Computed values

Task: estimate the r2SCAN ΔSCF on r2SCAN+rVV10 geometries result for a surface Hf atom (bonded to 4 F and 4 O; 2.2 Å below the adsorbate-free surface's top heavy atom) beside reacted AlHMe2 (split into CH3Al (on F) and CH4 (with no bond to the surface)) on HfO2(-111) (monoclinic, fluorinated, F coverage 18.3 nm⁻²) (θ = 0.76 nm⁻²) (remark: its lab check passed, but had no case like this; the surface is metastable, as it has a lower form; other products may be lower; less sure, as electrons probably drifted into a level that the hole pulls down; less sure for a transition metal in a compound).
Answer: Hf 4f7/2 core-level shift with respect to the substrate line 1.07 eV and final-state relaxation term in BE(Hf 4f7/2) − BE(substrate Hf 4f7/2) 0.26 eV